First-principles data

[DFT-r2SCAN] ruthenium (space group Fm3̄m), in tension along [210], other stresses relaxed: transverse strain ε_[001] under an applied tensile strain of 1% = -0.4 %, transverse strain ε_[001] under an applied tensile strain of 2.5% = -1.0 %, transverse strain ε_[001] under an applied tensile strain of 5% = -1.9 %
[DFT-r2SCAN] beryllium (space group P6₃/mmc), in tension along [10-10], other stresses relaxed: transverse strain perpendicular to the loading direction and to [1̄21̄0] at 1% tensile strain = 0.0 %, transverse strain perpendicular to the loading direction and to [1̄21̄0] at 2.5% tensile strain = -0.1 %, transverse strain perpendicular to the loading direction and to [1̄21̄0] at 5% tensile strain = -0.2 %, transverse strain perpendicular to the loading direction and to [1̄21̄0] at 7.5% tensile strain = -0.4 %, transverse strain perpendicular to the loading direction and to [1̄21̄0] at 10% tensile strain = -0.6 %, transverse strain perpendicular to the loading direction and to [1̄21̄0] at 12.5% tensile strain = -1.0 %
[DFT-r2SCAN] Al₃Ir (space group P6₃/mmc), Na3As-type structure, in tension along [10-10], other stresses relaxed: transverse strain perpendicular to the loading direction and to [1̄21̄0] at 1% tensile strain = 0.0 %, transverse strain perpendicular to the loading direction and to [1̄21̄0] at 2.5% tensile strain = -0.1 %, transverse strain perpendicular to the loading direction and to [1̄21̄0] at 5% tensile strain = -0.2 %, transverse strain perpendicular to the loading direction and to [1̄21̄0] at 7.5% tensile strain = -0.3 %, transverse strain perpendicular to the loading direction and to [1̄21̄0] at 10% tensile strain = -0.3 %, transverse strain perpendicular to the loading direction and to [1̄21̄0] at 12.5% tensile strain = -0.4 %
[r2SCAN+rVV10] WS2 (space group P63/mmc), 2H polytype, in tension along [0001], other stresses relaxed: transverse strain perpendicular to the loading direction and to [21̄1̄0] at 12.5% tensile strain = -0.1 %
[DFT-r2SCAN] aluminum arsenide (space group F4̄3m), in compression along [100], other stresses relaxed: lateral strain normal to both the load axis and [010] at 0.8% axial compression = 0.3 %, lateral strain normal to both the load axis and [010] at 2% axial compression = 0.7 %, lateral strain normal to both the load axis and [010] at 4% axial compression = 1.4 %, lateral strain normal to both the load axis and [010] at 6% axial compression = 2.1 %, lateral strain normal to both the load axis and [010] at 8% axial compression = 2.9 %, lateral strain normal to both the load axis and [010] at 10% axial compression = 3.7 %
[DFT-r2SCAN] hafnium nitride (space group Fm3̄m), in tension along [111], other stresses relaxed: transverse strain perpendicular to the loading direction and to [11̄0] at 15% tensile strain = -3.3 %, transverse strain perpendicular to the loading direction and to [11̄0] at 17.5% tensile strain = -3.6 %
[DFT-r2SCAN] molybdenum (space group Im3̄m), ordered alloy formed by replacing 1 out of every 16 Mo atoms with Ga, neutral Mo15Ga cell of symmetry Pm-3m, in tension along [100], other stresses relaxed: transverse strain ε_[010] under an applied tensile strain of 1% = -0.3 %, transverse strain ε_[010] under an applied tensile strain of 2.5% = -0.7 %, transverse strain ε_[010] under an applied tensile strain of 5% = -1.3 %, transverse strain ε_[010] under an applied tensile strain of 7.5% = -2.0 %, transverse strain ε_[010] under an applied tensile strain of 10% = -2.8 %, transverse strain ε_[010] under an applied tensile strain of 12.5% = -3.6 %